DFT results

* WAs2 in C2/m, +1.6% biaxial strain in the (001) plane: PBEsol theoretical band-gap energy 0.00 eV
* Y5As4Te in Immm: r2SCAN formation energy from the elements -1.82 eV per atom